DFT results

PBEsol run on Ba2ZnAl intermetallic [R3m, #160] finished: elastic Debye temperature = 107.8 K